Simulation summary

When SiF2_ads on ruthenium (0001) is calculated with rev-vdW-DF2, the nearest-neighbour Si_ads–Ru_surf distance is 2.39 Å and the longest F-Si bond length in the adsorbate is 1.62 Å.